r2SCAN with independent particles and HSE06's gap, at 589 nm run on TeSeO4 (Ima2) finished: birefringence at 589 nm, if that lies below the direct gap = 0.326, refractive index at 589 nm, if that lies below the direct gap = 2.14
r2SCAN with independent particles and HSE06's gap, at 589 nm run on YSeF (P63/mmc) finished: birefringence at 589 nm, if that lies below the direct gap = 0.129, refractive index at 589 nm, if that lies below the direct gap = 2.34
r2SCAN+rVV10 with independent particles and HSE06's gap, at 589 nm run on Li2BaGeSe4 (I-42m) finished: birefringence at 589 nm, if that lies below the direct gap = 0.035, refractive index at 589 nm, if that lies below the direct gap = 2.45
r2SCAN+rVV10 with independent particles and HSE06's gap, at 589 nm run on CsTaN2 (I-42d) finished: birefringence at 589 nm, if that lies below the direct gap = 0.009, refractive index at 589 nm, if that lies below the direct gap = 2.48
r2SCAN+rVV10 with independent particles and HSE06's gap, at 589 nm run on Cs3OBr (P63/mmc) finished: birefringence at 589 nm, if that lies below the direct gap = 0.024, refractive index at 589 nm, if that lies below the direct gap = 1.86
r2SCAN+rVV10 with independent particles and HSE06's gap, at 589 nm run on Sn2SiSF6 (P1) finished: birefringence at 589 nm, if that lies below the direct gap = 0.333, refractive index at 589 nm, if that lies below the direct gap = 2.02
r2SCAN with independent particles and HSE06's gap, at 589 nm run on LiMg2TcN4 (Pc) finished: birefringence at 589 nm, if that lies below the direct gap = 0.058, refractive index at 589 nm, if that lies below the direct gap = 2.59
r2SCAN with independent particles and HSE06's gap, at 589 nm run on Rb6(TeO3)TeF2 (Cm) finished: birefringence at 589 nm, if that lies below the direct gap = 0.058, refractive index at 589 nm, if that lies below the direct gap = 1.85
r2SCAN+rVV10 with independent particles and HSE06's gap, at 589 nm run on UO2Br2 (Cmmm) finished: birefringence at 589 nm, if that lies below the direct gap = 0.265, refractive index at 589 nm, if that lies below the direct gap = 2.02
r2SCAN with independent particles and HSE06's gap, at 589 nm run on Li2TcN3 (Cmc21) finished: birefringence at 589 nm, if that lies below the direct gap = 0.207, refractive index at 589 nm, if that lies below the direct gap = 2.87
r2SCAN with independent particles and HSE06's gap, at 589 nm run on K3Hg6Sn4F23 (C2/m) finished: birefringence at 589 nm, if that lies below the direct gap = 0.558, refractive index at 589 nm, if that lies below the direct gap = 1.85
r2SCAN with independent particles and HSE06's gap, at 589 nm run on Ca4AsCl5 (P-3m1) finished: birefringence at 589 nm, if that lies below the direct gap = 0.015, refractive index at 589 nm, if that lies below the direct gap = 1.97
r2SCAN with independent particles and HSE06's gap, at 589 nm run on ZnSb2O4 (zinc antimonite) (P42/mbc) finished: birefringence at 589 nm, if that lies below the direct gap = 0.057, refractive index at 589 nm, if that lies below the direct gap = 2.18
r2SCAN+rVV10 with independent particles and HSE06's gap, at 589 nm run on Sn6SiO8 (F-43m) finished: birefringence at 589 nm, if that lies below the direct gap = 0.000, refractive index at 589 nm, if that lies below the direct gap = 2.42
r2SCAN with independent particles and HSE06's gap, at 589 nm run on K22Si10O21 (P1) finished: birefringence at 589 nm, if that lies below the direct gap = 0.153, refractive index at 589 nm, if that lies below the direct gap = 2.01